First-principles data

Ba1 O5 Pt1 Y2 [P4/mbm] by r²SCAN => bulk modulus 150 GPa
Cu1 Nb3 [P4/nmm] by r²SCAN (remark: metallic, and in good metals electrons carry most of the heat) => bulk over shear modulus 4.37, longitudinal sound speed 5.13 km/s, transverse sound speed 2.15 km/s, mean sound speed 2.43 km/s, Debye temperature 284 K, minimum lattice thermal conductivity 0.81 W/(m K)
Ba2 Hg1 Np1 S6 [P2₁/c] by r2SCAN+rVV10 => energy above hull 119 meV/atom, cohesive energy 4.39 eV/atom, density 5.63 g/cm³, formation energy with spin-orbit coupling -1.553 eV/atom
Cd2 O8 Os1 U1 [Cmmm] by r²SCAN => mean Bader charge (Cd) 1.41 e, mean Bader charge (U) 2.99 e, mean Bader charge (Os) 2.54 e, mean Bader charge (O) -1.04 e